Calculations on the reaction HfCl4 → HfCl3* + Cl* at a full inhibitor layer of butyl(dimethylamino)dimethylsilane (bound by SiMe2(nBu)(NMe2) + H* → SiC6H15* + C2H7N; 2.5 per nm²) on amorphous HfO₂ surface with an OH density of 6.7 nm⁻² (at a gas pressure of 10 Pa, in a 1.19 nm² simulation cell) with transition-state theory on optB88-vdW//r2SCAN+rVV10 (remark: not checked against measurements; from a constrained structure, not a true saddle; in the adsorbed product the ligand only bridges to the surface; one patch of a glass that a learned potential made; other bonds change too; the top may be a constrained point on the way into the layer; the top of the way in, as none of the reaction's own was located; with estimated vibrations) yield a log10 of the net turnover frequency in s⁻¹ at 150 °C, neglecting competing reactions of -12.7, a log10 of the net turnover frequency in s⁻¹ at 250 °C, neglecting competing reactions of -10.6 and a log10 of the net turnover frequency in s⁻¹ at 350 °C, neglecting competing reactions of -9.2.